compound; symmetry; theory; calculated band gap [eV]; lab value
forsterite (magnesium orthosilicate); -; GW (G₀W₀@r2SCAN); 8.40; band gap = 8.7 eV (forsterite, 300 K, normal-incidence specular reflectance)
Mg₂Pt₂H; Cmce; PBEsol; 0.00; -
rock-salt chromium(II) selenide; -; HSE06; 0.00; -
orthorhombic Bi2Se3; Pnma; G0W0 with spin-orbit coupling; 1.08; Bi2Se3 (R-3m): band gap = 0.3 eV (298 K)
TiRuO₄; P2₁/c; r2SCAN+U; 1.60; -
Fe3Ga5O12; R3; HSE06; 3.42; -
CuCrSnSe₄; Imma; HSE06; 0.55; CuCrSnSe4 (cubic, Fd-3m): band gap = 0.5 eV
PbSnSe₂; R3̄m; HSE06 with spin-orbit coupling; 0.14; -